r2SCAN run on Cr2Rh2C, (10-11) surface slab, ~9 Å thick, indexed on the ordered crystal's axes (remark: doubtful) finished: net moment = 0.3 μB/atom
SCAN+rVV10 run on TiTe3 (P2_1/m) (remark: doubtful: it includes the strain energy of another functional's geometry) finished: energy of formation = -0.6 eV/atom
HSE06 run on Hf3Ni2SiGe3 (Cm) finished: density of states within about 0.4 eV of the Fermi level = 0.282 states/eV per atom, energy of mixing from Hf3Ni2Si4 and Hf3Ni2Ge4 in the C2/m structure = 2.586 meV/atom
HSE06 run on Ca2Zn3Ga4Si (C222), cadmium at the gallium position (CdGa) (site 3 of 3), site fraction 1/12 finished: substitution energy = 0.5 eV
r2SCAN run on TiTa2Mo3 (P4/mmm), (110)-oriented surface, 4.5 Å thin film finished: work function = 4.6 eV
GW (G0W0@PBEsol) run on YScAlInN4 (P2/m) finished: calculated band gap = 2.4 eV
rMS-RPBEl run on NbW3S3Se5 (Cm), neutral W vacancy (site 2 of 3), 24-atom cell, from the pure elements (remark: doubtful: it includes the strain energy of another functional's geometry) finished: defect formation energy = 3.6 eV
r2SCAN run on GeSi6C (R3m), (11-20)-oriented surface, 9.2 Å thin film finished: density of states within about 0.2 eV of the Fermi level = 0.228 states/eV per atom
optB88-vdW run on ZrMoSi (Pnma), (001)-oriented surface, 8.2 Å thin film (remark: doubtful: it includes the strain energy of another functional's geometry) finished: surface energy = 2.5 J/m2
HSE06 run on YScSb2, (001) surface slab, roughly 8 Å in thickness, a {110} face of the cubic parent, outermost antimony substituted with phosphorus finished: electron affinity = 3.2 eV
PBEsol run on L10 AuCu (P4/mmm), Si substituting for Au, 1 in 16 finished: substitution energy = 0.1 eV
PBEsol run on TiCo4Al5 (P4/mmm), neutral antisite cobalt on the titanium sublattice (CoTi), 40-atom simulation cell, with respect to the elemental phases finished: defect formation energy = 0.9 eV
PBEsol run on TeSe2, chlorine at the selenium position (ClSe) in a sheet, site fraction 1/24 finished: substitution energy = -0.2 eV
r2SCAN run on BeGeN2 (Pna2_1), (010)-oriented surface, 14.8 Å thin film finished: electron affinity = 3.3 eV
HSE06 run on Mo3B2 (P4/mbm), gadolinium at the molybdenum position (GdMo) (12-fold site), site fraction 1/18 finished: density of states within about 0.4 eV of the Fermi level = 0.410 states/eV per atom, spin polarisation near the Fermi level = -0.90 %, net spin moment of the cell = 7.174 μB, largest spin moment on one atom = 7.038 μB
PET-MAD-S 1.6 (machine-learned potential) run on KInH (R-3m) (remark: without LO-TO splitting) finished: top optical phonon = 1275 cm-1